First-principles data

r2SCAN+rVV10 gives the reaction CoCp2 → Co(C5H5)* + C5H5* (dissociative adsorption) on Ir(111) clean surface (1.02 nm² cell) (remark: this method missed its lab check on barriers; a higher saddle may lie on the way; the saddle covers only a later part of the step; the saddle may be that of another motion) an activation barrier from the adsorbed state of 0.58 eV and a TS energy vs. separated reactants of -1.19 eV.
ωB97M-V//r2SCAN+rVV10 gives the ligand transfer O* + SiF4 → O-SiF3* + F*, which hands F to a top Si atom (originally bonded to 4 O) on amorphous SiO2 with 1.4 free OH per nm² (1.45 nm² cell) (remark: not checked against measurements; one patch of a glass that a learned potential made; the site is in a strained three-membered ring; the surface is metastable, as it has a lower form) an intrinsic activation energy (relative to the adsorbed reactant) of 0.98 eV, an ETS relative to the separated reactants of 0.48 eV, a transition-state energy relative to the final state, ETS − EFS of 2.33 eV and an Ea,overall (largest rise from any state to a later one) of 0.98 eV.
HSE06-D3(BJ)//r2SCAN+rVV10 with a ωB97M-V cluster correction gives the etch step (*Si)2(*SiH)SiH + HCl(g) → (*Si)2SiHCl + *SiH2 (HCl breaking the Si-Si dimer bond; biaxially strained by +2%) on (2×1) Si(100) with one hydrogen atom chemisorbed on each atom of the surface dimers (1.23 nm² cell) (remark: r2SCAN+rVV10 missed its lab check on barriers) an energy barrier from the adsorbed reactants to the transition state of 1.59 eV and an overall activation barrier ΔE‡ (largest uphill difference between any state and a subsequent one) of 1.59 eV.
r2SCAN+rVV10 gives the reaction H2(g) + Cl* → H* + HCl(g) (exchange with a surface group; the molecule's H atom bonds to the surface group's Cl atom, and the rest of the molecule stays on the surface) at a surface Al atom on AlAs (110) surface, otherwise clean (a neighbouring As bears H, 1.36 nm² cell) (remark: not checked against measurements; the products lie above the transition state; the saddle covers only part of the step) an activation barrier from the adsorbed state of 0.90 eV, a TS energy vs. separated reactants of 0.75 eV and an energetic span of the reaction path, desorption included (largest rise from any state to a later one) of 1.75 eV.
r2SCAN+rVV10 predicts that the ligand transfer F* + TiCl4 → Cl* + TiFCl3, which hands Cl to a top Ga atom (originally bonded to 3 F and 2 O; already with 2 Cl in place of as many F) on fluorine-passivated β-Ga2O3(010) with 11.6 fluorine atoms per nm² (1.37 nm² cell) (remark: this method missed its lab check on barriers; no saddle was found; the ligand ends on another atom; the surface is metastable, as it has a lower form) has an intrinsic activation energy (relative to the adsorbed reactant) of 0.86 eV.
HSE06-D3(BJ)//r2SCAN+rVV10 predicts that the etch step *Ga + *OH + HF(g) + H2O(g) → *Ga-F + H2O(g) + H2O(g) (HF turning OH into H2O, with H2O as the proton's relay) on (0001) surface of GaN with three quarters of the topmost gallium atoms capped by OH and the remainder by H2O (1.05 nm² cell) (remark: not checked against measurements; a barrierless path may exist; a lower path may exist; other bonds change too; the polar slab has an unscreened field; the surface is metastable, as it has a lower form) has an intrinsic activation energy (relative to the adsorbed reactant) of 0.61 eV.
r2SCAN+rVV10 gives the reaction SiH3* → SiH2* + H* (decomposition of an adsorbed fragment; the group's H moves to a surface In atom that is two bonds from its site, and its Si atom bonds to a surface As atom that is bonded to its site) at two bonded surface atoms (In-SiH3 and As-H) on otherwise clean InAs(110) (1.57 nm² cell) (remark: this method missed its lab check on barriers) an activation energy Ea of 1.54 eV and a reverse barrier height Eb,rev of 0.66 eV.
HSE06-D3(BJ)//r2SCAN+rVV10 gives the reaction Si2H6(g) + H* → Si2H5* + H2(g) (exchange with a surface group; the molecule's Si atom gives one of its own H atoms to the leaving group, and takes the surface's) at a surface Ge atom on H-terminated Ge(110) (1.36 nm² cell) (remark: not checked against measurements) an activation barrier from the adsorbed state of 2.13 eV, a TS energy vs. separated reactants of 1.78 eV, a reverse reaction barrier relative to the adsorbed product state of 2.36 eV and an energetic span of the reaction path, desorption included (largest rise from any state to a later one) of 2.13 eV.
rev-vdW-DF2//r2SCAN+rVV10 gives the reaction N-H* + In(NMe2)3 → N-In(NMe2)2* + HNMe2 (first ligand exchange) on β-Si3N4(0001) surface with 6.0 NH2/nm² and 6.0 NH/nm² (1.50 nm² cell) (remark: r2SCAN+rVV10 missed its lab check on barriers) an Ea (from the adsorbed state) of 0.45 eV, an energy of the transition state with respect to the infinitely separated reactants of -0.78 eV, a reverse barrier height measured from the adsorbed product state of 0.76 eV and an overall barrier for reaction and desorption, taken as the largest uphill energy difference from any earlier to any later state of 0.50 eV.
HSE06-D3(BJ)//r2SCAN+rVV10 gives the reaction Ge2H5* + H* → GeH2* + GeH4(g) (elimination from an adsorbed fragment; the group's GeH3 leaves with the other site's H, and its Ge atom bonds to that site) at the two atoms of one dimer (Ge-Ge2H5 and Ge-H) on otherwise H-terminated Si(001)-(2×1) (2.36 nm² cell) (remark: not checked against measurements) a forward barrier, largest rise from a minimum to a saddle point of 2.43 eV.
ωB97M-V//r2SCAN+rVV10 gives the ligand transfer O* + SiF4 → O-SiF3* + F*, which hands F to a top Mg atom (originally bonded to 5 O) on clean (100) surface of MgO (1.41 nm² cell) (remark: not checked against measurements; a higher saddle may lie on the way; a lower path may exist; the saddle covers only a later part of the step; the saddle may be that of another motion) an intrinsic activation energy (relative to the adsorbed reactant) of 2.05 eV, an ETS relative to the separated reactants of 0.18 eV and an Ea,overall (largest rise from any state to a later one) of 2.05 eV.
ωB97M-V//r2SCAN+rVV10 with a CCSD(T) cluster correction gives the reaction GeH4(g) + H* → GeH3* + H2(g) (exchange with a surface group; the molecule's Ge atom gives one of its own H atoms to the leaving group, and takes the surface's) at a surface Sn atom next to Ge on Ge(001)-2x1:H (2.56 nm² cell) (remark: not checked against measurements) an activation barrier from the adsorbed state of 2.22 eV, a TS energy vs. separated reactants of 1.95 eV and an energetic span of the reaction path, desorption included (largest rise from any state to a later one) of 2.22 eV.
r2SCAN+rVV10 predicts that the reaction GeH4(g) + NH2* → NH(GeH3)* + H2(g) (exchange with a surface group; the two bonds swap partners) at a surface In atom on InN (10-10) surface, otherwise clean (a neighbouring N bears H, 1.61 nm² cell) (remark: not checked against measurements; the surface rearranged as it relaxed) has a reaction barrier starting from an intermediate, E_act of 1.05 eV, a TS energy vs. separated reactants of 0.27 eV and a reverse reaction barrier measured from an intermediate of 0.96 eV.
HSE06-D3(BJ)//r2SCAN+rVV10 predicts that the reaction H* + H* → H2(g) (recombinative desorption) at two bonded surface atoms (In-H and As-H) on otherwise clean GaAs(110) (1.35 nm² cell) (remark: r2SCAN+rVV10 missed its lab check on barriers; a higher saddle may lie on the way) has an activation energy Ea of 1.51 eV and a reverse reaction barrier relative to the adsorbed product state of 1.59 eV.
rev-vdW-DF2//r2SCAN+rVV10 predicts that the etch step *Ga + *PH2 + HBr(g) → *Ga-Br + PH3(g) (HBr turning PH2 into PH3; once the site has reacted with 2 HBr) on clean (110) surface of GaP (1.25 nm² cell) (remark: not checked against measurements; a higher saddle may lie on the way; the saddle covers only a later part of the step) has an intrinsic activation energy (relative to the adsorbed reactant) of 0.72 eV and an ETS relative to the separated reactants of 0.23 eV.
RPBE//r2SCAN+rVV10 predicts that the reaction SiH4(g) → SiH3* + H* (dissociative adsorption; SiH3 goes to the Ga atom and H to the Sb atom) at two bonded surface atoms (bare Ga and bare Sb) on adsorbate-free GaSb(110) (1.58 nm² cell) (remark: r2SCAN+rVV10 missed its lab check on barriers) has an activation barrier from the adsorbed state of 1.18 eV, a TS energy vs. separated reactants of 1.30 eV, a reverse barrier height Eb,rev of 0.60 eV and an Ea,overall (largest energy increase from any state to a later one) of 1.30 eV.
r2SCAN+rVV10 predicts that the reaction O-H* + O-Ta(NMe2)4* → (O)2Ta(NMe2)3* + HNMe2 (later ligand exchange; following O-H* + Ta(NMe2)5 → O-Ta(NMe2)4* + HNMe2; the grafted Ta is bonded to one O of the surface) on hydroxylated α-Al2O3(0001), with 15.3 bridging OH per nm² (1.37 nm² cell) (remark: this method missed its lab check on barriers; a lower path may exist) has an Ea of 0.56 eV and a reverse barrier height measured from the adsorbed product state of 1.35 eV.
RPBE//r2SCAN+rVV10 gives the etch step COF2(g) → COF (on 1 Cu and 1 O) + F (on 2 Cu), with the surface's Cu-Cu formed, and Cu-Cu, Cu-Cu, Cu-O and Cu-O parted (COF2 breaking its C-F bond) on clean (111) surface of Cu2O (1.24 nm² cell) (remark: not checked against measurements; the path starts from an adduct; the reference surface relaxed to a lower form; the saddle covers only a later part of the step; the surface is metastable, as it has a lower form) an intrinsic activation energy (relative to the adsorbed reactant) of 0.27 eV, an ETS relative to the separated reactants of 0.41 eV and an Ea,overall (largest rise from any state to a later one) of 0.41 eV.
r2SCAN+rVV10 gives the reaction CCTBA → CO* + C11H10Co2O5* (dissociative adsorption) on Pt(111) clean surface (1.07 nm² cell) (remark: this method missed its lab check on barriers; its electronic state is in doubt) an activation barrier from the adsorbed state of 0.24 eV, a TS energy vs. separated reactants of -2.72 eV, a reverse barrier height Eb,rev of 0.57 eV and an Ea,overall (largest energy increase from any state to a later one) of 0.24 eV.
HSE06-D3(BJ)//r2SCAN+rVV10 gives the reaction O-H* + O-InCl2* → (O)2InCl* + HCl (later ligand exchange; following O-H* + InCl3 → O-InCl2* + HCl; the grafted In is bonded to one O and one OH of the surface) on hydroxylated bixbyite In2O3(111), OH_br density = 3.4 nm⁻² (br = bridging) (1.78 nm² cell) (remark: r2SCAN+rVV10 missed its lab check on barriers) an activation energy Ea of 2.43 eV, a reverse reaction barrier measured from an intermediate of 0.16 eV and an energetic span of the reaction path, desorption included (largest rise from any state to a later one) of 2.85 eV.
RPBE//r2SCAN+rVV10 predicts that the reaction N-H* + AlMe2(OiPr) → N-AlMe(OiPr)* + CH4 (first ligand exchange) on TiN(111), with a full layer of NH in the places of the next N (0.93 nm² cell) (remark: r2SCAN+rVV10 missed its lab check on barriers) has an activation barrier from the adsorbed state of 0.85 eV, a TS energy vs. separated reactants of 1.04 eV, a reverse reaction barrier relative to the adsorbed product state of 2.13 eV and an energetic span of the reaction path, desorption included (largest rise from any state to a later one) of 1.04 eV.
HSE06-D3(BJ)//r2SCAN+rVV10 gives the etch step NF3(g) → F (on 1 Zn) + NF2 (on 1 S) (NF3 breaking its N-F bond) on bare ZnS(110) (zinc-blende phase) (1.22 nm² cell) (remark: not checked against measurements) an intrinsic activation energy (relative to the adsorbed reactant) of 0.78 eV, an ETS relative to the separated reactants of 0.57 eV, a transition-state energy relative to the final state, ETS − EFS of 0.66 eV and an Ea,overall (largest rise from any state to a later one) of 0.78 eV.
r2SCAN+rVV10 predicts that the etch step *TaF + *F → TaF2(g) (the Ta is an adatom, and takes F from the terrace) on Ta(110) with a terrace F coverage of 3.3 nm⁻² (1.23 nm² cell) (remark: not checked against measurements; a higher saddle may lie on the way) has an energy barrier of 0.58 eV and an activation energy of the reverse reaction, measured from the adsorbed products of 0.38 eV.
rev-vdW-DF2//r2SCAN+rVV10 predicts that the etch step NF3(g) → 2 F (each on 1 Hf) + NF (on 1 O), with the surface's Hf-O parted (NF3 breaking its N-F bond) on clean a-HfO2 (1.19 nm² cell) (remark: not checked against measurements; one patch of a glass that a learned potential made) has an intrinsic activation energy (relative to the adsorbed reactant) of 0.00 eV, an ETS relative to the separated reactants of -0.42 eV, a transition-state energy relative to the final state, ETS − EFS of 4.27 eV and an Ea,overall (largest rise from any state to a later one) of 0.00 eV.
rev-vdW-DF2//r2SCAN+rVV10 predicts that the etch step *TiF + HCl(g) → *TiF-Cl + H (on 1 O), where Cl is shared with Ti (HCl splitting its H-Cl bond) on fluorinated anatase TiO2 (101) surface, F coverage 5.2 nm⁻² terminal and 5.2 nm⁻² bridging (at a site with one Ti that starts bonded to O at 1.86, O at 1.93, O at 1.93, O at 1.96, O at 2.00 and F at 1.98 Å, 1.16 nm² cell) (remark: not checked against measurements; a lower path may exist) has an energy barrier from the adsorbed reactants to the transition state of 1.96 eV, an ETS (relative to separated reactants) of 1.78 eV, a back-reaction barrier of 0.62 eV and an overall activation barrier ΔE‡ (largest uphill difference between any state and a subsequent one) of 1.96 eV.
HSE06-D3(BJ)//r2SCAN+rVV10 predicts that the etch step (*C)2(*CH)CH + HF(g) + HF(g) → (*C)2(*CH)CF + HF(g) + H2(g) (HF replacing H, with a second HF as the proton's relay) on H-terminated diamond(100)-(2×1), one H per dimer atom (1.01 nm² cell) (remark: r2SCAN+rVV10 missed its lab check on barriers; the saddle may be that of another motion) has an energy barrier from the adsorbed reactants to the transition state of 3.48 eV, an ETS (relative to separated reactants) of 3.01 eV and an activation energy of the reverse reaction starting from the adsorbed products of 2.59 eV.
rev-vdW-DF2//r2SCAN+rVV10 predicts that the ligand transfer F* + SiCl2(CH3)2 → Cl* + SiFCl(CH3)2, which hands Cl to a top Zr atom (originally bonded to 6 F) on (-111) crystal plane of beta-phase ZrF4, as a surface (1.80 nm² cell) (remark: r2SCAN+rVV10 missed its lab check on barriers; the barrier may be largely the molecule's release from another site) has an intrinsic activation energy (relative to the adsorbed reactant) of 0.96 eV, an ETS relative to the separated reactants of 0.44 eV, an activation energy of the reverse reaction, measured from the adsorbed products of 0.94 eV and an effective barrier including desorption, defined as the largest rise from any state to a later state of 0.96 eV.
RPBE//r2SCAN+rVV10 gives the etch step *Ti + *Br → TiBr(g) (the Ti is an adatom, and takes Br from the terrace) on Ti(0001) with a terrace Br coverage of 0.8 nm⁻² (1.19 nm² cell) (remark: not checked against measurements; its electronic state is in doubt; r2SCAN+rVV10's magnetism here may be an artefact; the saddle may be that of another motion) an energy barrier of 0.13 eV and an activation energy of the reverse reaction, measured from the adsorbed products of 0.13 eV.
HSE06-D3(BJ)//r2SCAN+rVV10 gives the reaction PH3(g) + CH3* → PH2* + CH4(g) (exchange with a surface group; the molecule's H atom bonds to the surface group's C atom, and the rest of the molecule stays on the surface) at a surface Al atom on AlSb (110) surface, otherwise clean (a neighbouring Sb bears H, 1.61 nm² cell) (remark: not checked against measurements; the barrier may be largely the molecule's release from another site) an activation barrier from the adsorbed state of 1.31 eV, a TS energy vs. separated reactants of 0.06 eV and a reverse reaction barrier relative to the adsorbed product state of 0.81 eV.
HSE06-D3(BJ)//r2SCAN+rVV10 gives the ligand transfer F* + ZrCl4 → Cl* + ZrFCl3, which hands Cl to a top Zn atom (originally bonded to 4 F and 1 O) on fluorinated w-ZnO(10-10) (11.9 F/nm²) (1.34 nm² cell) (remark: r2SCAN+rVV10 missed its lab check on barriers; a higher saddle may lie on the way; other bonds change too; the surface is metastable, as it has a lower form) an intrinsic activation energy (relative to the adsorbed reactant) of 0.35 eV.